First-principles data

Within DFT-PBEsol, the band of the Si-O stretch of OH bonded to Si (mixed with the bend of OH bonded to Si; motion of the slab's own bonds; 5 modes per cell) at the reacting site before the step O-SiMe3* + ZrCl4 → O-ZrCl3* + SiMe3Cl (earlier: SiMe3(NMe2) binds at O-H and loses NMe2 as HNMe2) on α-cristobalite SiO2(101) with 4.9 single silanols per nm² (1.6 nm² cell) (remark: such values missed their lab check in r2SCAN+rVV10) is found to have a harmonic vibrational frequency (intensity-weighted average) of 903 cm-1. The band of the N-H stretch of NH bonded to two Si (2 modes per cell) on amorphous Si3N4 with 4.3 F and 4.3 NH per nm² (cell covering 1.2 square nanometres) was studied in DFT-PBEsol (remark: such values missed their lab check in r2SCAN+rVV10; one small patch, and a learned potential made the glass), where its harmonic vibrational frequency (intensity-weighted average) equals 3496 cm-1.